DFT results

formula	space group	system	method	result
orthorhombic CaNi2P4	No. 70	-	r²SCAN	lattice parameter a 5.133 Å; cell length b 9.253 Å; c lattice constant 19.02 Å; mass per unit volume 4.138 g/cm^3; average nearest-neighbour interatomic distance 2.312 Å; minimum distance between any two atoms 2.188 Å
trigonal Hf3Ta2S3Se7	No. 156	-	r2SCAN+D3(BJ)	lattice parameter a 3.610 Å; c lattice constant 30.60 Å
monoclinic AgBi2O3F	No. 11	-	r²SCAN	lattice parameter a 7.695 Å; cell length b 3.553 Å; c lattice constant 8.590 Å
Au7AgIn2Sb2	I4/mmm	P substituting for Sb, 1 in 4	PBEsol	lattice parameter a 3.936 Å; c lattice constant 32.95 Å; average of the 5 shortest interatomic distances from the doping site 2.729 Å; volumetric strain based on volume per atom -2.051 %
α-Cu3V2O8	No. 2	substitutional phosphorus on the vanadium site (P_V), 1 of 4 replaced	r²SCAN	lattice parameter a 5.037 Å; cell length b 5.409 Å; c lattice constant 6.403 Å; average of the 4 shortest interatomic distances from the doping site 1.550 Å; volumetric strain based on volume per atom -2.096 %
YPd8Ga4	C2/m	Hg substituting for Ga, 1 in 8	r²SCAN	lattice parameter a 10.28 Å; cell length b 8.823 Å; c lattice constant 5.358 Å; average of the 10 shortest interatomic distances from the doping site 2.733 Å; volumetric strain based on volume per atom 2.007 %
hexagonal FeCo9	No. 187	substitutional carbon on the cobalt site (C_Co) (site 2 of 5), 2.78% C substitution	PBEsol	lattice parameter a 2.448 Å; c lattice constant 19.97 Å; average of the 12 shortest interatomic distances from the doping site 2.508 Å; volumetric strain based on volume per atom -0.341 %
hexagonal VMoN2	No. 187	substitutional tantalum on the vanadium site (Ta_V), 1 of 9 replaced	r²SCAN	lattice parameter a 2.820 Å; c lattice constant 5.484 Å; average of the 6 shortest interatomic distances from the doping site 2.132 Å; volumetric strain based on volume per atom 1.446 %